NaBS$_2$O$_8$ (No. 13), holes in the valence band by r²SCAN with spin–orbit coupling (remark: The holes are so heavy that they may hop rather than move in bands, which the calculation assumes) => S at carrier concentration 1e+18 cm⁻³ and T = 900 K 807 uV/K, S at carrier concentration 1e+19 cm⁻³ and T = 900 K 608 uV/K, S at carrier concentration 1e+20 cm⁻³ and T = 900 K 410 uV/K, S at carrier concentration 1e+21 cm⁻³ and T = 900 K 216 uV/K
AuIn$_2$ (No. 225) by PBEsol with spin–orbit coupling => phonon energy ħω below which 50% of the resistivity ρ(77 K) arises 7.7 meV
Ba2IrO3 (Immm) by PBEsol with spin–orbit coupling => energy of the highest-frequency phonon mode 100 meV
orthorhombic AlScBa2Se5 (Cmc21), T/K = 600 by r²SCAN+rVV10 => median v$_g$ (heat carriers, highest-κ direction) 1.4 km/s, median lifetime of phonons carrying heat along the best-conducting direction 4.0 ps
C$_8$H$_{12}$FeK$_2$N$_{12}$ (No. 148) by r²SCAN and r²SCAN+rVV10 => ε$_∞$ 2.57, ionic part of the relative permittivity 2.21, index of refraction 1.60, linear birefringence 0.097, reflectance R (hν < E$_g$) 0.054, electronic polarizability α$_e$ 33.7 Å³ per formula unit
Tm$_3$PbC (No. 221) by r2SCAN => vibrational free energy at 50 K 31 meV/atom, vibrational free energy at 100 K 25 meV/atom, vibrational free energy at 200 K 0.0 meV/atom, vibrational free energy at 298 K -34 meV/atom, vibrational free energy at 600 K -183 meV/atom, vibrational free energy at 1000 K -439 meV/atom
BaAs2O6 (C2/c), holes by r²SCAN with spin–orbit coupling => S at carrier concentration 1e+18 cm⁻³ and T = 600 K 732 uV/K, S at carrier concentration 1e+19 cm⁻³ and T = 600 K 534 uV/K, S at carrier concentration 1e+20 cm⁻³ and T = 600 K 336 uV/K, S at carrier concentration 1e+21 cm⁻³ and T = 600 K 141 uV/K
CsTi$_3$O(PO$_4$)(P$_2$O$_7$)$_2$ (No. 8) by r2SCAN (remark: signs depend on the cell's orientation) => e11 coefficient -0.11 C/m2, e12 coefficient 0.06 C/m2, e13 coefficient -0.03 C/m2, e15 coefficient -0.06 C/m2, e24 coefficient -0.28 C/m2, e26 coefficient -0.01 C/m2